Compound	Symmetry	System	Functional	Remark	Result
GeS2	P42/nmc	F on S's site, in the growth that favours it most	r2SCAN+rVV10 with HSE06 band edges	-	formation energy with Fermi level at valence band top (charge +1) 0.19 eV; formation energy with Fermi level at valence band top (charge 0) 1.09 eV; formation energy with Fermi level at valence band top (charge -1) 2.45 eV
Rb2W3O9(TeO3)	P31c	neutral Te vacancy, Te-rich	r2SCAN	-	formation energy 5.73 eV
orthorhombic Ag2WO4	Pnnm	oxygen vacancy defect, site 8h at 0.19 0.42 0.26	HSE06	-	transition level above valence band (+2/0) 1.82 eV; transition level below conduction band (+2/0) 1.08 eV; transition level above valence band (0/-1) 2.43 eV; transition level below conduction band (0/-1) 0.47 eV
double perovskite LiLa2SbO6	-	(011) surface plane, top layer a half-occupied layer of Li, then O	r2SCAN	-	mean surface energy 0.94 J/m²; filled surface states above valence top 0.15 eV; empty surface states below conduction bottom 0.36 eV; mean tensile surface stress averaged over directions -0.7 N/m
cubic BaLa2O4	Fd-3m	barium vacancy defect	r2SCAN with HSE06 band edges	-	emission width at 300 K (electron capture at charge -1) 0.64 eV
monoclinic La2AgF8	C2/m	(110) surface plane, top layer F, then LaF, from the bulk band edges	HSE06	-	ionization potential 8.56 eV
GaN	-	pair made of scandium at the gallium position and phosphorus at the nitrogen position	r2SCAN	P_N–Sc_Ga(+6) can rearrange into a lower defect; P_N–Sc_Ga(+6) may not be converged	transition level above valence band (+6/+1) -0.56 eV
monoclinic KAgHfTe2Se	P21/m	strontium at the silver position	r2SCAN+rVV10 with HSE06 band edges	-	transition level above valence band (+1/0) 0.59 eV; transition level below conduction band (+1/0) 0.03 eV
monoclinic As2Se3	-	arsenic vacancy defect, site 4e at 0.11 0.18 0.49	HSE06	further charges may be stable	transition level above valence band (+1/-1) 0.92 eV; transition level below conduction band (+1/-1) 1.15 eV; transition level above valence band (-1/-3) 1.75 eV; transition level below conduction band (-1/-3) 0.33 eV
antifluorite Na2Te	-	(110) surface plane, top layer a half-occupied layer of Na2Te, then Na2Te, from the bulk band edges	HSE06	-	ionization potential 5.11 eV
m-HfO2	-	hafnium vacancy defect	r2SCAN with HSE06 band edges	further charges may be stable	unpaired electrons (charge +1) 1; unpaired electrons (charge 0) 0.00; unpaired electrons (charge -3) 1; unpaired electrons (charge -4) 0.00
monoclinic AgNb2Se4S2	C2/m	-	r2SCAN+rVV10	-	volume 21.7 Å³ per atom
Bi2O2Te0.25Se0.75	I4/mmm	disordered solid solution	r2SCAN	-	volume 19.1 Å³ per atom
15R-SiC	-	interstitial hydrogen	r2SCAN with HSE06 band edges	-	transition level above valence band (+1/-1) 1.83 eV; transition level below conduction band (+1/-1) 1.03 eV
tetragonal AgHg2GaSe4	I-42m	(001) surface plane, top layer a half-occupied layer of Hg, then 2 Se	r2SCAN+rVV10	-	outer atoms move out from slab middle (Hg) -1.30 Å
monoclinic C16H14CaN2O4	C2/c	(11-1) surface plane, top layer O (out of COH2), then H, a half-occupied layer of H, CH2 (out of COH2) and C3OH, from the bulk band edges	r2SCAN+rVV10	-	ionization potential 5.93 eV